First-principles data

We ran LAK on r2SCAN geometries on a Ga atom (neighbours O at 1.83, 1.84, 1.85 and 1.89 Å; nearest metal Zn at 2.98 Å; 4.67 Å from the defect) at an O vacancy (charge +1; the missing O was bonded to 1 Ga and 2 Zn; nearest metals Ga at 1.7 Å, Zn at 2.0 Å, Zn at 2.1 Å, Zn at 2.9 Å and Zn at 3.8 Å) in amorphous GaZnO_x (Ga/Zn = 1/1) (remark: a learned potential made the glass; this form is never the stable one in HSE06) and found that its integrated s spin density within the atom's PAW sphere is 0.002 electrons, its spin-up minus spin-down p occupancy of the atom's PAW sphere is 0.003 electrons and its d spin density integrated over the atom's PAW sphere is 0.001 electrons. When an In atom (neighbours O at 2.11, 2.14, 2.25, 2.34, 2.38 and 2.41 Å; nearest metal Ga at 3.17 Å; 5.49 Å from the defect) at an O vacancy (charge +1; the missing O was bonded to 3 In and 1 Zn; nearest metals In at 2.2 Å, In at 2.2 Å, Zn at 2.7 Å, In at 2.8 Å and Zn at 3.7 Å) in amorphous In-Ga-Zn-O (In:Ga:Zn = 10:1:1) is calculated with DFT (r2SCAN) (remark: a learned potential made the glass; this form is never the stable one in HSE06), the integrated s spin density within the atom's PAW sphere is 0.003 electrons, the spin-up minus spin-down p occupancy of the atom's PAW sphere is 0.000 electrons and the d spin density integrated over the atom's PAW sphere is 0.000 electrons. We ran HSE06 on r2SCAN geometries on an In atom (neighbours O at 2.09, 2.09, 2.10 and 2.24 Å; nearest metal Ga at 3.09 Å; 1.73 Å from the defect) at an O vacancy (charge +1; the missing O was bonded to 1 In and 2 Ga; nearest metals In at 1.7 Å, Ga at 1.8 Å, Ga at 2.3 Å, Ga at 3.2 Å and Ga at 3.6 Å) in amorphous InGaZnO4 of low density (4.75 g/cm³) (remark: a learned potential made the glass; this form is never the stable one in HSE06) and found that its integrated s spin density within the atom's PAW sphere is 0.065 electrons, its spin-up minus spin-down p occupancy of the atom's PAW sphere is 0.044 electrons and its d spin density integrated over the atom's PAW sphere is 0.011 electrons. When a Ga atom (neighbours O at 1.80, 1.86, 1.89, 1.90 and 2.17 Å; nearest metal Zn at 2.84 Å; 2.58 Å from the defect) at interstitial H (charge 0; as H on metal; nearest metals Zn at 1.8 Å, Ga at 2.6 Å, Ga at 2.7 Å, Ga at 2.9 Å and Zn at 3.1 Å) in amorphous In-Ga-Zn-O (In:Ga:Zn = 2:3:1) is calculated with HSE06 on r2SCAN geometries (remark: a learned potential made the glass; this form is never the stable one in HSE06), the integrated s spin density within the atom's PAW sphere is -0.002 electrons, the spin-up minus spin-down p occupancy of the atom's PAW sphere is -0.003 electrons and the d spin density integrated over the atom's PAW sphere is -0.001 electrons. When an O atom (neighbours Ga at 1.92 Å (which has 4 O), Zn at 1.98 Å (3 O), In at 2.13 Å (5 O); 2.26 Å from the defect) at an O vacancy holding one H (charge 0; as H on metal; the missing O was bonded to 2 Ga and 2 Zn; nearest metals Zn at 1.4 Å, Ga at 1.9 Å, Ga at 2.3 Å, Zn at 2.6 Å and Zn at 3.0 Å) in amorphous In-Ga-Zn oxide (In:Ga:Zn = 1:1:4) is calculated with HSE06 on r2SCAN geometries (remark: a learned potential made the glass; this form is never the stable one in HSE06), the integrated s spin density within the atom's PAW sphere is 0.002 electrons and the spin-up minus spin-down p occupancy of the atom's PAW sphere is 0.061 electrons. We ran HSE06 on r2SCAN geometries on an In atom (neighbours O at 2.08, 2.12, 2.19, 2.21, 2.37 and 2.61 Å; nearest metal Zn at 2.96 Å; 5.15 Å from the defect) at an O vacancy (charge +1; the missing O was bonded to 3 In and 1 Zn; nearest metals In at 2.1 Å, In at 2.5 Å, Zn at 2.6 Å, In at 2.9 Å and Zn at 3.4 Å) in amorphous InZnO_x (In/Zn = 1/1) (remark: a learned potential made the glass; it may ionize in a larger cell; this form is never the stable one in HSE06) and found that its integrated s spin density within the atom's PAW sphere is 0.007 electrons, its spin-up minus spin-down p occupancy of the atom's PAW sphere is 0.004 electrons and its d spin density integrated over the atom's PAW sphere is 0.001 electrons. When a Zn atom (neighbours O at 1.87, 1.91 and 1.96 Å; nearest metal Ga at 3.02 Å; 2.51 Å from the defect) at an O vacancy holding one H (charge 0; as H on metal; the missing O was bonded to 2 Ga and 1 Zn; nearest metals Ga at 1.9 Å, Zn at 2.5 Å, Ga at 2.7 Å, Zn at 3.1 Å and Zn at 3.2 Å) in amorphous In-Ga-Zn-O (In:Ga:Zn = 1:1:2) is calculated with LAK on r2SCAN geometries (remark: a learned potential made the glass; this form is never the stable one in HSE06), the integrated s spin density within the atom's PAW sphere is 0.003 electrons, the spin-up minus spin-down p occupancy of the atom's PAW sphere is 0.009 electrons and the d spin density integrated over the atom's PAW sphere is 0.010 electrons. When a Zn atom (neighbours O at 1.91, 1.94 and 1.96 Å; nearest metal Zn at 2.97 Å; 2.37 Å from the defect) at an O vacancy (charge +1; the missing O was bonded to 4 Zn; nearest metals Zn at 1.9 Å, Zn at 2.1 Å, Zn at 2.3 Å, Zn at 2.4 Å and Zn at 3.4 Å) in amorphous InZnO_x (In/Zn = 1/3) is calculated with HSE06 on r2SCAN geometries (remark: a learned potential made the glass; the structure isn't a minimum in HSE06; it may ionize in a larger cell; this form is never the stable one in HSE06), the integrated s spin density within the atom's PAW sphere is 0.006 electrons, the spin-up minus spin-down p occupancy of the atom's PAW sphere is 0.007 electrons and the d spin density integrated over the atom's PAW sphere is 0.006 electrons. When a Zn atom (neighbours O at 1.89, 1.89, 2.15 and 2.32 Å; nearest metal Ga at 2.79 Å; 4.29 Å from the defect) at an O vacancy (charge +1; the missing O was bonded to 1 In and 2 Ga; nearest metals Ga at 1.7 Å, Ga at 2.2 Å, In at 2.5 Å, Ga at 3.1 Å and Ga at 3.4 Å) in amorphous In-Ga-Zn-O (In:Ga:Zn = 1:4:1) is calculated with LAK on r2SCAN geometries (remark: a learned potential made the glass; this form is never the stable one in HSE06), the integrated s spin density within the atom's PAW sphere is 0.003 electrons, the spin-up minus spin-down p occupancy of the atom's PAW sphere is 0.001 electrons and the d spin density integrated over the atom's PAW sphere is 0.001 electrons. We ran LAK on r2SCAN geometries on an H atom (neighbours Zn at 1.70 Å (which has 3 O), In at 2.02 Å (4 O), In at 2.32 Å (5 O); nearest O at 2.72 and 2.92 Å) at an O vacancy holding one H (charge 0; as H on metal; the missing O was bonded to 2 In and 1 Zn; nearest metals Zn at 1.8 Å, In at 2.1 Å, In at 2.3 Å, In at 3.4 Å and Zn at 3.4 Å) in amorphous In-Ga-Zn oxide (In:Ga:Zn = 2:1:3) (remark: a learned potential made the glass; it may ionize in a larger cell; this form is never the stable one in HSE06) and found that its integrated s spin density within the atom's PAW sphere is 0.023 electrons. We ran DFT (r2SCAN) on a Zn atom (neighbours O at 1.92, 1.97, 2.10 and 2.38 Å; H at 1.78 Å; nearest metal Zn at 2.72 Å; 1.78 Å from the defect) at interstitial H (charge 0; as H on metal; nearest metals Zn at 1.8 Å, Ga at 2.6 Å, Zn at 2.8 Å, In at 2.8 Å and In at 3.1 Å) in amorphous In-Ga-Zn-O (In:Ga:Zn = 4:2:3) (remark: a learned potential made the glass; the structure isn't a minimum in HSE06; this form is never the stable one in HSE06) and found that its integrated s spin density within the atom's PAW sphere is 0.004 electrons, its spin-up minus spin-down p occupancy of the atom's PAW sphere is 0.020 electrons and its d spin density integrated over the atom's PAW sphere is 0.041 electrons. We ran LAK on r2SCAN geometries on an O atom (neighbours Ga at 1.92 Å (which has 5 O), Zn at 1.94 Å (5 O), In at 2.28 Å (5 O), In at 2.29 Å (5 O); 2.97 Å from the defect) at an O vacancy (charge +1; the missing O was bonded to 3 In; nearest metals In at 2.0 Å, In at 2.2 Å, In at 2.8 Å, Ga at 3.3 Å and Ga at 3.9 Å) in amorphous In-Ga-Zn-O (In:Ga:Zn = 1:2:1) (remark: a learned potential made the glass; this form is never the stable one in HSE06) and found that its integrated s spin density within the atom's PAW sphere is 0.009 electrons and its spin-up minus spin-down p occupancy of the atom's PAW sphere is 0.076 electrons. When a Zn atom (neighbours O at 1.95, 2.00, 2.02 and 2.10 Å; nearest metal Ga at 2.61 Å; 1.98 Å from the defect) at an O vacancy (charge +1; the missing O was bonded to 1 Ga and 3 Zn; nearest metals Ga at 1.6 Å, Zn at 2.0 Å, Zn at 2.0 Å, Zn at 2.6 Å and Zn at 3.5 Å) in amorphous In-Ga-Zn oxide (In:Ga:Zn = 1:3:6) is calculated with DFT (r2SCAN) (remark: a learned potential made the glass; this form is never the stable one in HSE06), the integrated s spin density within the atom's PAW sphere is -0.002 electrons, the spin-up minus spin-down p occupancy of the atom's PAW sphere is -0.001 electrons and the d spin density integrated over the atom's PAW sphere is 0.004 electrons. We ran LAK on r2SCAN geometries on a Ga atom (neighbours O at 1.84, 1.89, 1.91 and 1.93 Å; nearest metal Ga at 3.13 Å; 4.45 Å from the defect) at an O vacancy (charge +1; the missing O was bonded to 2 In and 2 Ga; nearest metals Ga at 2.1 Å, In at 2.2 Å, In at 2.2 Å, Ga at 2.6 Å and Ga at 3.1 Å) in amorphous InGaO_x (In/Ga = 1/5) (remark: a learned potential made the glass; this form is never the stable one in HSE06) and found that its integrated s spin density within the atom's PAW sphere is 0.006 electrons, its spin-up minus spin-down p occupancy of the atom's PAW sphere is 0.005 electrons and its d spin density integrated over the atom's PAW sphere is 0.001 electrons. When a Ga atom (neighbours O at 1.85, 1.85, 1.88 and 1.89 Å; nearest metal Ga at 2.97 Å; 5.01 Å from the defect) at an O vacancy holding one H (charge 0; as H on metal; the missing O was bonded to 3 Ga; nearest metals Ga at 1.7 Å, Ga at 1.9 Å, Ga at 2.5 Å, Ga at 3.3 Å and Ga at 3.3 Å) in a-Ga2O3 is calculated with HSE06 on r2SCAN geometries (remark: a learned potential made the glass; this form is never the stable one in HSE06), the integrated s spin density within the atom's PAW sphere is 0.005 electrons, the spin-up minus spin-down p occupancy of the atom's PAW sphere is 0.005 electrons and the d spin density integrated over the atom's PAW sphere is 0.002 electrons. We ran DFT (r2SCAN) on an O atom (neighbours Zn at 2.01 Å (which has 4 O), Ga at 2.09 Å (5 O), In at 2.16 Å (6 O), In at 2.31 Å (6 O); 2.51 Å from the defect) at interstitial H (charge 0; as H on metal; nearest metals Zn at 1.7 Å, Ga at 1.9 Å, In at 2.9 Å, Ga at 3.1 Å and In at 3.1 Å) in amorphous In-Ga-Zn-O (In:Ga:Zn = 2:2:1) (remark: a learned potential made the glass; the structure isn't a minimum in HSE06; this form is never the stable one in HSE06) and found that its integrated s spin density within the atom's PAW sphere is 0.003 electrons and its spin-up minus spin-down p occupancy of the atom's PAW sphere is 0.118 electrons. We ran HSE06 on r2SCAN geometries on a Zn atom (neighbours O at 1.88 and 1.92 Å; nearest metal Zn at 2.70 Å; 1.5 Å from the defect) with the most spin in its sphere at an O vacancy (charge +1; the missing O was bonded to 1 Ga and 2 Zn; nearest metals Zn at 1.5 Å, Zn at 1.8 Å, Ga at 2.9 Å, Zn at 3.0 Å and Zn at 3.5 Å) in amorphous GaZnO_x (Ga/Zn = 1/5) (remark: a learned potential made the glass; it may ionize in a larger cell; this form is never the stable one in HSE06) and found that its integrated s spin density within the atom's PAW sphere is 0.114 electrons, its spin-up minus spin-down p occupancy of the atom's PAW sphere is 0.063 electrons and its d spin density integrated over the atom's PAW sphere is 0.001 electrons. We ran HSE06 on r2SCAN geometries on an H atom (neighbours Ga at 1.75 Å (which has 4 O), Ga at 2.03 Å (3 O), Ga at 2.19 Å (3 O); nearest O at 2.33 and 2.64 Å) at an O vacancy holding one H (charge 0; as H on metal; the missing O was bonded to 3 Ga; nearest metals Ga at 1.3 Å, Ga at 1.7 Å, Ga at 2.8 Å, Ga at 3.3 Å and Ga at 3.5 Å) in amorphous Ga-Zn oxide (Ga:Zn = 5:1) (remark: a learned potential made the glass; this form is never the stable one in HSE06) and found that its integrated s spin density within the atom's PAW sphere is 0.042 electrons. We ran DFT (r2SCAN) on an H atom (neighbours In at 1.77 Å (which has 4 O), In at 1.91 Å (5 O); nearest O at 2.34 and 2.67 Å) at an O vacancy holding one H (charge 0; as H on metal; the missing O was bonded to 3 In and 1 Ga; nearest metals In at 1.6 Å, Ga at 2.2 Å, In at 2.3 Å, In at 3.3 Å and Ga at 3.6 Å) in amorphous InGaO_x (In/Ga = 1/1) (remark: a learned potential made the glass; this form is never the stable one in HSE06) and found that its integrated s spin density within the atom's PAW sphere is 0.004 electrons.